Task: estimate the DFT (r2SCAN) result for the barium gold oxide BaAu2O4 [I41/a, no. 88].
Answer: percentage lattice strain Δa/a at 1% volume dilatation 0.47 and percent expansion of the c axis for 1% volume expansion 0.07